crystal & symmetry & case & method & remark & result \\
\hline
CrNb₃C₂N₂ & P3m1, #156 & - & GGA-PBEsol & - & ΔH_f -0.64 eV atom⁻¹ \\
Co₂Ag₂Cu & R3m, #160 & - & MACE-MPA-0 (machine-learned potential) & - & modulus of rigidity (Hill average) 46.46 GPa; polycrystalline Young's modulus (Hill) 124.2 GPa; C11 232.2 GPa; C12 121.3 GPa; C13 65.36 GPa; C33 193.3 GPa \\
Nb2W7 & P-3m1 & - & GGA-PBEsol & - & theoretical E_gap 0.00 eV \\
C₁₂H₁₆Cl₂AuN₄O₈ & P1̄, #2 & - & r²SCAN+D3(BJ) & - & volume 9.7 A^3/atom \\
CoAg2Cu2 & I4/mmm & +1% biaxial strain in the (001) plane & PET-OMat-S (machine-learned potential) & - & energy difference ΔE with respect to the unstrained lattice 0.605 meV per atom; average of the two in-plane principal stresses (tension taken as positive) 0.669 GPa \\
V4Zn4Co & I4/mmm & - & DFT-LDA & doubtful: it includes the strain energy of another functional's geometry & ΔH_f -0.04 eV atom⁻¹ \\
Co₂AgCu₃ & P4/mmm, #123 & - & PET-OMat-S (machine-learned potential) & doubtful: the cell is unstable against strain in DFT & C44 71.63 GPa; VRH Poisson's ratio 0.347; polycrystalline P-wave velocity 4.771 km s⁻¹; isotropic aggregate V_S 2.306 km s⁻¹; θ_D from elastic constants 332.1 K \\
K₂AgRhCl₆ & Fm3̄m, #225 & - & r2SCAN meta-GGA & - & m_e* 0.46 m_0 \\